Simulation summary

According to PET-OMAD-S (machine-learned potential), a neutral N vacancy (V$_{\mathrm{N}}$) in Ga$_2$NP in P3m1, #156 (36-site supercell, all Δμ = 0 relative to the elemental phases) has an E$_{form}$ of 1.8 eV.
At the DFT (PBEsol) level, the (010) facet of W$_2$GeSi$_3$ in Amm2, #38 (6.9 Å slab) (remark: doubtful: it includes the strain energy of another functional's geometry) shows a surface formation energy of 2.4 J m-2.
According to PET-OMAD-S (machine-learned potential), a neutral N vacancy (next to 3 Hf and 2 Mo) in HfMoN2 in P-6m2 (32-atom cell, from the pure elements) has an E$_{form}$ of 2.3 eV.
At the PBE+D3(BJ) level, an ultrathin sheet of SnHfSe$_2$Te$_2$ in Pm, #6 (1 monolayer) shows an average nearest-neighbour interatomic distance of 2.745 Å, a vertical distance between the top and bottom atoms of 3.436 Å, an a of 3.822 Å and a lattice constant b of 6.928 Å.
According to DFT (PBEsol), the (10$\bar{1}$0) facet of AuScGe in P6$_3$mc, #186 (11.2 Å slab) has a D(E) averaged from about 0.2 eV below to about 0.2 eV above E$_F$ of 0.514 states/eV per atom.
According to r2SCAN meta-GGA, a neutral Sn interstitial in Mg2SnSiN4 in I-4 (32-atom cell) has a calculated largest spacing between adjacent energy levels near the Fermi level of 0.494 eV and a calculated energy of the lowest unoccupied state relative to the highest occupied state of 0.456 eV.
According to DFT (PBE), a neutral Ag vacancy (V$_{\mathrm{Ag}}$) in CsCl-type AgZn (32 atoms per supercell) has a D(E) averaged from about 0.4 eV below to about 0.4 eV above E$_F$ of 0.266 states/eV per atom.
According to DFT (PBE), beta-tin Si in I4$_1$/amd, #141 has a D(E) averaged from about 0.4 eV below to about 0.4 eV above E$_F$ of 0.327 states/eV per atom.
According to HSE06@PBE, the (11$\bar{2}$0) facet of ZnCdO$_2$ in P3m1, #156 (3.4 Å slab) has a calculated electronic band gap of 2.9 eV.
According to DFT (PBEsol), ZnCdCaSb$_2$ in P3m1, #156 has a calculated electronic band gap of 0.0 eV.
According to DFT (PBEsol), an ultrathin sheet of WNbS$_4$ has a vacuum work function of 5.9 eV.
At the PBEsol+D3(BJ) level, the (11-20) surface of Ga3NAs2 in P3m1 (3.7 Å film) (remark: doubtful: it includes the strain energy of another functional's geometry) shows a surface formation energy of 0.6 J m-2.